Q: What does r²SCAN give for a Nb3Be2B4(061) slab [Cmmm]?
A: The γ_surf is 2.77 J/m^2.

Task: estimate the the study of a defect (r2SCAN+rVV10, against HSE06's band edges) result for Rb at the Ba position (Rb_Ba) in BaTeS3 [Pnma].
Answer: ΔE_f of the defect at midgap under optimal growth conditions for its formation -0.24 eV and defect formation energy at mid-gap on the lowest-energy site under the most favorable growth conditions -0.24 eV